DFT results

[HISS] (1 1 0) half-Heusler RuSbV surface, 12.7 Å film: ionization energy = 4.8 eV